Computed values

At the hybrid DFT (HSE06) level, V_Zn–2H near the a-HfO2/a-InGaZn4O7 interface (d_int = 2.2 Å (in a-InGaZn4O7, from interface #1)) (remark: one site in one model; includes a wider rearrangement of the stack; not checked against measurements) shows a binding energy (positive if bound) relative to 2 separate atoms of interstitial H 5.8 Å into the amorphous InGaZn4O7, Fermi level at the CBM of amorphous InGaZn4O7 of 1.63 eV.
According to HSE06 + one-dimensional multiphonon theory, Ir_Ga in InGaZnO4 (indium gallium zinc oxide) (P2/m) (ordered cations, spin moment of 1 μB in the +1 charge state and 2 μB in the 0 charge state) (remark: such values missed their lab check badly, and real capture can be far faster) has an electron-capture cross section of the +1 charge state at 300 K, direct multiphonon process of 3.1e-14 cm², an electron-capture cross section of the +1 charge state at 150 K, direct multiphonon process of 5.9e-14 cm², an electron-capture cross section of the +1 charge state at 450 K, direct multiphonon process of 2.1e-14 cm², a direct multiphonon rate coefficient for electron capture at T = 300 K into the defect with initial charge q = +1 of 7.3e-07 cm³/s and an activation energy of the electron capture cross-section near 300 K, charge state +1 of -0.02 eV.
At the rev-vdW-DF2 level, CH3CO adsorbed on Mo(111) shows a q_ads (Bader) of -0.93 e, an adsorption-induced work function shift Δφ for a surface area of 1.2 nm² per adsorbate of -0.16 eV and a highest harmonic vibrational frequency of the adsorbate of 2985 cm⁻¹.
According to LAK on r²SCAN geometries, an H atom (neighbours In at 1.89 Å (which has 5 O), In at 2.04 Å (5 O); nearest O at 2.60 and 2.61 Å) at interstitial H (charge -1; as H on metal; nearest metals In at 1.9 Å, In at 2.0 Å, In at 2.9 Å, In at 3.1 Å and In at 3.1 Å) in amorphous In2O3 (remark: such values missed their lab check, which had only other elements; a learned potential made the glass; usually not the lowest form at this charge) has a nuclear quadrupole coupling constant C_Q of ²H of 0.037 MHz and an EFG asymmetry parameter η of 0.69.
At the r²SCAN on HSE06 geometries level, the P_Si-As_Si complex in low quartz (silicon(IV) oxide) (charge +1, spin 1/2, about C1 symmetry, nucleus: O with 1 P at 1.52 Å and 1 As at 2.01 Å, 2.01 Å from the atom with the most spin) (remark: this charge is never the stable one) shows a ¹⁷O quadrupole coupling constant of -5.90 MHz and a site spin magnetisation (Voronoi-cell integration) of 0.225 electrons.
According to r²SCAN ΔSCF on r²SCAN+rVV10 geometries, a Hf atom (in C9H24HfN3; bonded to 3 N, and to 3 O of the surface) of the adsorbed product of the step O-H* + Hf(NEtMe)4 → O-Hf(NEtMe)3* + HNEtMe on hydroxylated monoclinic HfO2(001), with 7.6 bridging OH per nm² (coverage 0.95 per nm²) (remark: not checked against measurements; the product may have lower forms; less sure for a transition metal in a compound) has a Hf 4f7/2 core-level shift (CLS) referenced to Hf coordinated by 4 N in the free Hf(NEtMe)4 molecule of 0.51 eV, an initial-state part of the Hf 4f7/2 shift (relative to Hf bonded to 4 N in gaseous Hf(NEtMe)4) of 1.33 eV and a final-state (screening) part of the Hf 4f7/2 shift (relative to Hf bonded to 4 N in gaseous Hf(NEtMe)4) of -0.82 eV.
At the optB88-vdW//rev-vdW-DF2 level, CH3 on CH2CHCH2-precovered Rh(111) (3.0 CH2CHCH2/nm²) (in-plane cell area 1.01 nm²) (remark: the same calculation in rev-vdW-DF2 missed its lab check on clean surfaces) shows an adsorption energy, with more negative values meaning stronger binding of -1.95 eV and a weakening of adsorption relative to the clean surface (positive if weaker) of 0.04 eV.
At the DFT (r2SCAN) level, the tetragonal (P42/nmc) phase of Hf0.5Zr0.5O2 doped with Nd on 18.8% of cation sites, with 4.69% of the O sites vacant for charge compensation (unstressed, disorder represented by a single Hf13Zr13Nd6O61 quasirandom cell) (remark: not checked against measurements; the tetragonal cell is distorted, and is tetragonal only on average; the cell is held, and may deform if free; nearer to cubic than to tetragonal) shows an average high-frequency dielectric constant ε∞ of 4.75.
According to r²SCAN+rVV10, a vacuum-separated ZrO2 (100) slab containing 6 cation planes and constructed from the antipolar orthorhombic structure (space group Pbca) (10.1 × 5.3 × 5.1 Å cell setting, bare surfaces, lateral lattice parameters relaxed, areas from the unrelaxed slab) (remark: the same calculation in HSE06 missed its lab check; the k-mesh can miss a band edge) has an ionization energy (IE) from the bulk VBM to the mean vacuum level of the two faces of 7.87 eV.
According to HISS, a near-interfacial dangling bond on a C atom that replaces a top-layer Si and bonds to three other C atoms in SiO2-covered polar-face 4H-SiC (model 4) (0.9 Å into the 4H-SiC from interface 1, the Si face, (0001), of 4H-SiC against SiO2, total charge 0, reaction: C-H → bare C + H in a nearby bond) (remark: one path at one site in one model; the same calculation in HSE06 missed its lab check) has an ETS − EIS of 4.95 eV.
According to harmonic transition-state theory on rev-vdW-DF2, the elementary step Al(CH3)3Cl* + * → Al(CH3)2Cl* + CH3* on Al-terminated Al3Ta(110) (remark: this method missed its lab check on barriers; an earlier saddle may be higher) has a log10 of the rate constant of the forward reaction in s⁻¹ at 200 °C of 9.1, a log10 of the rate constant of the forward reaction in s⁻¹ at 300 °C of 9.8, a log10 of the rate constant of the forward reaction in s⁻¹ at 400 °C of 10.3 and a log10 of the site-normalized backward rate constant in s⁻¹ at unit coverages, 300 °C of 4.8.
At the optB88-vdW//rev-vdW-DF2 level, bond scission in Si3H8* giving SiH3SiH2* and SiH3* on C49-TiSi2(021) terminated by Si atoms (lattice constants a < c < b) (remark: the same calculation in rev-vdW-DF2 missed its lab check; further bonds break past the saddle) shows a saddle-point energy with respect to the gaseous reactant of -0.65 eV.
According to transition-state theory on optB88-vdW//r²SCAN+rVV10, the reaction O-H* + MoCl5 → O-MoCl4* + HCl at a full inhibitor layer of ethanol (bound by EtOH + OH* → C2H5O* + H2O; 5.4 per nm²), less one molecule per cell, on a-Al2O3 with an OH site density of 7.2 sites/nm² (surface cell area 1.11 nm², p = 10 Pa) (remark: not checked against measurements; from a constrained structure, not a true saddle; one patch of a glass that a learned potential made; the slab has a lower form; with estimated vibrations) has a log10 of the rate constant from the adsorbed state in s⁻¹ at 400 °C of -0.5.
At the DFT (r2SCAN) level, non-polar orthorhombic Hf0.5Zr0.5O2 (space group Pbcn) doped with 6.25 cat.% Ce (Hf15Zr15Ce2O64 SQS supercell, one configuration, matched to the polar phase's (111) plane at +2% biaxial strain, own lowest-energy orientation) (remark: not checked against measurements) shows a shortest lattice parameter of the pseudocubic cell of 5.071 Å, an intermediate pseudocubic lattice parameter of 5.240 Å and a maximum pseudocubic lattice parameter of 5.566 Å.
At the r²SCAN + defect scattering theory level, Cl_i in RuAl (ruthenium monoaluminide) (Pm-3m) (remark: not checked against measurements) shows a dρ_0/dc (c → 0) of 5.22 μΩ cm per at.%.
At the r²SCAN+rVV10 level, the tetragonal (P42/nmc) phase of HfO2 doped with La on 6.25% of cation sites, with 1.56% of the O sites vacant for charge compensation (Hf30La2O63 SQS supercell, one configuration, matched to the polar phase's (111) plane at +1% biaxial strain, own lowest-energy orientation) (remark: not checked against measurements; the tetragonal cell is distorted, and is tetragonal only on average) shows a shortest lattice parameter of the pseudocubic cell of 5.119 Å, an intermediate pseudocubic lattice parameter of 5.135 Å and a maximum pseudocubic lattice parameter of 5.176 Å.
At the B2GP-PLYP-D3(BJ)//ωB97X-D3(BJ) level, the gas-phase dissociative electron attachment e⁻ + WF5(NHtBu) → WF4(NHtBu) + F⁻ (remark: not checked against measurements) shows a thermochemical threshold Eth(0 K) of 1.06 eV.
At the CCSD(T)//ωB97X-D3(BJ) level, gaseous IrI(CO)3 (name: tricarbonyliodoiridium) (remark: not checked against measurements; probably a little low, as the bonds to iodine come out too short) shows a vertical electron affinity (VEA) of 1.32 eV and an anion vertical electron detachment energy (VEDE) of 2.21 eV.
At the CCSD(T)//ωB97X-D3(BJ) level, the electron-induced loss of a singly charged hydrogen cation from gas-phase AsHF leaving neutral AsF and 2 free electrons (remark: not checked against measurements) shows a thermochemical threshold Eth(0 K) of 16.36 eV.
According to RPBE, Si at the Mo(110)/TiN(111) coincidence interface with N-terminated TiN (solute coverage 1 atom per 0.98 nm², 14:13 coincidence cell, 0.8° rotation, TiN strained 0.2% and -2.7%) (remark: the same calculation in r2SCAN missed its lab check; an idealized interface, with no sites tried inside the TiN; the fracture surfaces are metastable) has a Rice-Wang change in work of separation per solute atom, solute on the Mo fracture surface (negative if embrittling) of -1.22 eV.
According to DD-r²SCAN, Cu_La in hexagonal lanthanum sesquioxide (most stable geometry for each charge state) (remark: not checked against measurements) has an E(2-/-) - E_VBM of 3.23 eV, a pressure dependence of the (-1/-2) level above EV, d(ET − EV)/dP of 63 meV/GPa and a pressure coefficient of EC − ε(-1/-2) of -60 meV/GPa.
According to HSE06 ΔSCF on r²SCAN+rVV10 geometries, a Ge atom (bonded to 4 Cl, and to N of the surface) of intact adsorbed GeCl4 on β-Si3N4(0001) with 6.0 NH2 and 6.0 NH per nm² (coverage 0.67 per nm²) (remark: not checked against measurements; a 3p hole stands in for the 3d one; a bond of the surface opens) has a Ge 3d5/2 core-level shift with respect to Ge bound to 4 Cl atoms in gaseous GeCl4 of -4.00 eV.
According to r²SCAN+rVV10 in VASP, AlCl3 on the bare rhenium (0001) surface (molecularly adsorbed at 0.95 per nm²) (remark: this method missed its lab check; counts from the monomer, though the vapour can be largely dimers) has an Ead (negative values indicate attraction to the surface) of -2.63 eV.
At the HSE06+rVV10 on r²SCAN+rVV10 geometries level, Ta single atom on pristine GaSe monolayer, free-standing (remark: not checked against measurements; a trap on the path costs more to leave; the highest hop lies on one face, not in the crossing) shows a penetration barrier through the sheet from the landing site of 0.06 eV.